Calculated properties

We ran a mean-field microkinetic model on r2SCAN+rVV10//rev-vdW-DF2 (worse than guessing on published processes) on thermal ALD of Ir on Ir(111) using sequential pulses of CpIr(CO)2, O2 and NH3 (doses: 10 Pa for 2 s then 100 Pa for 10 s then 100 Pa for 10 s, with 5 s purges) (remark: this model missed its lab check; the precursor already loosens a ligand as it lands; the model has no sink for the precursor's carbon, so any that stays limits growth; no growth of Ir, with solid C favoured; that may be false, as this functional puts deposition too far uphill; not yet steady) and found that its net GPC (Ir, 200 °C) is 0.029 atoms/nm².